Simulation summary

formula & symmetry & system & method & remark & result \\
\hline
monoclinic ZnGaInO4 & P2/m & Co_Ga, Ga and Zn ordered in rows, charge 0, spin 2, about Cs symmetry, nucleus: O with 1 Ga at 1.88 Å, 2 Zn at 1.97 Å and 1 Co at 2.16 Å, 2.16 Å from the atom with the most spin & HSE06 & - & isotropic ¹⁷O HFCC -9.46 MHz; electron–nuclear dipolar coupling constant T for ¹⁷O (A∥ = A_iso + 2T) -3.92 MHz; Voronoi spin population of the atom 0.075 electrons; N_s↑ − N_s↓ in the atom's PAW sphere 0.005 electrons; net p-electron spin within the atom's projector augmented-wave sphere 0.066 electrons \\
HfSiO4 & I41/amd & vacancy of O, charge -1, spin 1/2, about Cs symmetry, nucleus: O with 1 Si at 1.63 Å and 2 Hf at 2.11 to 2.22 Å, 2.22 Å from the atom with the most spin & DD-PBE0 on HSE06 geometries & this charge is never the stable one & isotropic ¹⁷O HFCC -11.3 MHz; electron–nuclear dipolar coupling constant T for ¹⁷O (A∥ = A_iso + 2T) -2.46 MHz; ¹⁷O quadrupole coupling constant -3.41 MHz; Voronoi spin population of the atom 0.061 electrons \\
monoclinic ZrHfO4 & Pc & Va_Hf–Va_O pair, polar orthorhombic phase, Hf and Zr in alternate (001) planes, charge -1, spin 1/2, on the O site with 2 Hf and 1 Zr at a mean 2.11 Å, about C1 symmetry, nucleus: O with 2 Zr at 2.04 to 2.15 Å and 1 Hf at 2.07 Å, 2.72 Å from the atom with the most spin & r2SCAN on HSE06 geometries & this charge is never the stable one; in a test radical the isotropic part was over 25% off the all-electron value & isotropic ¹⁷O HFCC -4.59 MHz; electron–nuclear dipolar coupling constant T for ¹⁷O (A∥ = A_iso + 2T) -3.52 MHz \\
rutile (TiO2) & - & Fe_Ti, charge +2, spin 2, about Cs symmetry, nucleus: O with 1 Fe at 1.85 Å and 2 Ti at 1.97 to 1.99 Å, 1.85 Å from the atom with the most spin & r2SCAN on HSE06 geometries & in a test radical the isotropic part was over 25% off the all-electron value & isotropic ¹⁷O HFCC -0.41 MHz; electron–nuclear dipolar coupling constant T for ¹⁷O (A∥ = A_iso + 2T) 2.58 MHz \\